Computed values

| compound | symmetry | system | theory | result |
|---|---|---|---|---|
| In$_{2}$AlAs$_{2}$Sb | P3m1 | - | PET-OMAD-S (machine-learned potential) | compression modulus 51 GPa |
| MnNiTe$_{2}$ | R3m | freestanding sheet, 1 layer | DFT (LDA) | net spin moment 0.88 μ_B/atom |
| ordered Hf$_{0.5}$Ti$_{0.5}$O$_{2}$ | C2 | (100) face, 9.7 Å film | DFT-HSE06 | valence band maximum below the vacuum level 8.72 eV |
| ordered In$_{0.4}$Al$_{0.6}$P$_{0.4}$As$_{0.6}$ | R3m | neutral point defect In$_{\mathrm{As}}$ (site 1 of 3), 30-atom cell | optB88-vdW | calculated energy gap between occupied and unoccupied states 0.000 eV |